Calculated properties

orthorhombic Cu2BaS2 by HSEsol -> theoretical energy band gap 1.96 eV; vs experiment: band gap = 2.3 eV (α)
Sc2Sr3O5Cl2 (I4/mmm) by r2SCAN0 -> theoretical energy band gap 6.98 eV
KYTe2 (potassium yttrium telluride) (P6_3/mmc) by HSE06 hybrid DFT -> theoretical energy band gap 1.99 eV
MoO(OH) (Pmn21) by HSE06 hybrid DFT -> theoretical energy band gap 2.32 eV